Computed values

GaGeO3 (P-31m) by MACE-MPA-0 (machine-learned potential) -> elastic stiffness constant C44 45.89 GPa, polycrystalline Poisson's ratio ν (Hill average) 0.299
IrRhNi2Al4 (R-3m) by MACE-MPA-0 (machine-learned potential) -> elastic stiffness constant C44 51.59 GPa, polycrystalline Poisson's ratio ν (Hill average) 0.359, polycrystalline longitudinal sound velocity 5.695 km/s, polycrystalline transverse sound velocity 2.674 km/s, Debye temperature from elastic constants 380.7 K
Zr2MoB6 (P6/mmm) by SevenNet-0 (machine-learned potential) -> elastic stiffness constant C44 94.58 GPa, polycrystalline Poisson's ratio ν (Hill average) 0.328, polycrystalline longitudinal sound velocity 7.686 km/s, polycrystalline transverse sound velocity 3.889 km/s, Debye temperature from elastic constants 606.3 K
Nb6VPt (I4/mmm) by PET-OMAD-S (machine-learned potential) -> elastic stiffness constant C44 42.88 GPa, polycrystalline Poisson's ratio ν (Hill average) 0.374, polycrystalline longitudinal sound velocity 4.834 km/s, polycrystalline transverse sound velocity 2.166 km/s, Debye temperature from elastic constants 284.7 K
Mn2Pt3Ni5 (P4/mmm) by SevenNet-0 (machine-learned potential) -> elastic stiffness constant C44 101.4 GPa, polycrystalline Poisson's ratio ν (Hill average) 0.351
Ge2HfTiO6 (R3m) by MACE-MPA-0 (machine-learned potential) -> elastic stiffness constant C44 24.48 GPa, polycrystalline Poisson's ratio ν (Hill average) 0.333, polycrystalline longitudinal sound velocity 5.126 km/s, polycrystalline transverse sound velocity 2.565 km/s, Debye temperature from elastic constants 358.2 K
RhCo2 (P4/nmm) by SevenNet-l3i5 (machine-learned potential) -> elastic stiffness constant C44 172.3 GPa, polycrystalline Poisson's ratio ν (Hill average) 0.320, polycrystalline longitudinal sound velocity 6.162 km/s, polycrystalline transverse sound velocity 3.170 km/s, Debye temperature from elastic constants 463.5 K
Sc4Pd2Ag (R-3m) by PET-OMat-S (machine-learned potential) -> elastic stiffness constant C44 28.80 GPa, polycrystalline Poisson's ratio ν (Hill average) 0.369, polycrystalline longitudinal sound velocity 4.397 km/s, polycrystalline transverse sound velocity 2.001 km/s, Debye temperature from elastic constants 244.7 K